With DFT-PBEsol, we obtain for Pd6FeMg (P4/mmm, tetragonal) a lowest ω_opt(Γ) (< 0 if imaginary) of 102.6 1/cm.